Simulation summary

| crystal | space group | theory | remark | result |
|---|---|---|---|---|
| Cd7 Hg8 S8 Te8 Ti1 | P1 | r2SCANh | - | largest atomic moment 1.50 μB; magnetisation 0.02 T |
| As7 In24 Ni1 Se48 | P1 | r2SCAN+rVV10 | the magnetic order is undecided | largest atomic moment 0.82 μB; magnetisation 0.01 T; lead of parallel spins over the best other order 0.0 meV per magnetic atom |